Calculated properties

Calculations on the (11-20) surface of SnPbSi6 (R3m) (4.1 Å film) with MACE-MPA-0 (machine-learned potential) yield a specific surface energy of 0.57 J/m2.